{"formula": "amorphous InGaZnO4 generated with a cooling rate of 270 K/ps", "case": "Zn atom (neighbours O at 1.88, 1.94 and 2.11 Å; H at 1.67 Å; nearest metal In at 2.98 Å; 1.67 Å from the defect) at interstitial H (charge -1; as H on metal; nearest metals Zn at 1.7 Å, In at 1.8 Å, Ga at 3.0 Å, Zn at 3.0 Å and Ga at 3.5 Å)", "xc": "DFT-r2SCAN", "remark": "such values missed their lab check; a learned potential made the glass; usually not the lowest form at this charge", "quadrupole coupling C_Q of ⁶⁷Zn [MHz]": 24.5, "field-gradient asymmetry η": 0.80}